crystal & symmetry & method & result \\
\hline
ZrGe$_{4}$SiN$_{8}$ & R3m & r2SCAN & m$_{h}$* (harmonic average over directions) 0.981 m₀ \\
RbCsAg$_{2}$Au$_{2}$P$_{2}$ & C2 & r2SCAN & m$_{h}$* (harmonic average over directions) 0.354 m₀; highest Γ-point phonon frequency of the simulation cell 426.5 cm^-1; mixing energy relative to RbCsAu$_{4}$P$_{2}$ and RbCsAg$_{4}$P$_{2}$ in the I-4m2 structure -7.210 meV/atom \\